HoSF (P4/nmm) / r2SCAN with spin–orbit coupling / intrinsic carrier concentration at 900 K: 2.1e+15 cm⁻³
BaAg2TiS4 (I222) / HSE06 with spin–orbit coupling / intrinsic carrier concentration at 900 K: 3.7e+16 cm⁻³
BiTe₂ (C2/m) / HSE06 with spin–orbit coupling / intrinsic carrier concentration at 300 K: 1.7e+17 cm⁻³ / intrinsic carrier concentration at 600 K: 3.1e+18 cm⁻³ / intrinsic carrier concentration at 900 K: 1.5e+19 cm⁻³
SnCdCu₂Te₂Se₂ (Fmm2) / HSE06 with spin–orbit coupling / intrinsic carrier concentration at 300 K: 1.1e+15 cm⁻³ / intrinsic carrier concentration at 600 K: 2.5e+17 cm⁻³ / intrinsic carrier concentration at 900 K: 2.2e+18 cm⁻³
Ga₂CuAgTe₂Se₂ (C2) / HSE06 with spin–orbit coupling / intrinsic carrier concentration at 600 K: 3.2e+14 cm⁻³ / intrinsic carrier concentration at 900 K: 2.3e+16 cm⁻³
ditin trisulfide (P2₁/m) / HSE06 with spin–orbit coupling / intrinsic carrier concentration at 600 K: 6.3e+15 cm⁻³ / intrinsic carrier concentration at 900 K: 3.3e+17 cm⁻³
copper silver sulfide (Cmcm) / HSE06 with spin–orbit coupling / intrinsic carrier concentration at 600 K: 2.2e+15 cm⁻³ / intrinsic carrier concentration at 900 K: 1.3e+17 cm⁻³
Ca₆Si₂NF (Fm3̄m) / r2SCAN with spin–orbit coupling (remark: The undoped crystal's own electrons and holes change the coefficient by 10 μV/K or more up to 10¹⁸ per cm³ at 600 K and up to 10¹⁹ at 900 K, and the second set's often at heavier doping and lower temperature too. Those values hang on the gap, and on giving electrons and holes the same relaxation time. r2SCAN usually makes a gap too narrow. HSE06 gives these bands a gap of 0.66 eV) / intrinsic carrier concentration at 300 K: 4e+15 cm⁻³ / intrinsic carrier concentration at 600 K: 5.5e+17 cm⁻³ / intrinsic carrier concentration at 900 K: 4.2e+18 cm⁻³
CdCa₂P₂ (Cmc2₁) / r2SCAN with spin–orbit coupling / intrinsic carrier concentration at 900 K: 3.9e+15 cm⁻³
cubic Laves phase Pt₂Pr / r2SCAN with spin–orbit coupling (remark: The undoped crystal's own electrons and holes change the coefficient by 10 μV/K or more up to 10²¹ per cm³ at 300 K, up to 10²¹ at 600 K and up to 10²¹ at 900 K, and the second set's often at heavier doping and lower temperature too. Those values hang on the overlap, and on giving electrons and holes the same relaxation time) / intrinsic carrier concentration at 300 K: 1.4e+21 cm⁻³ / intrinsic carrier concentration at 600 K: 1.5e+21 cm⁻³ / intrinsic carrier concentration at 900 K: 1.7e+21 cm⁻³
GaAuO₂ (R3̄m) / HSE06 with spin–orbit coupling / intrinsic carrier concentration at 600 K: 7.1e+15 cm⁻³ / intrinsic carrier concentration at 900 K: 3.1e+17 cm⁻³
velikite (SnHgCu₂S₄) / HSE06 with spin–orbit coupling / intrinsic carrier concentration at 600 K: 1.9e+16 cm⁻³ / intrinsic carrier concentration at 900 K: 4.1e+17 cm⁻³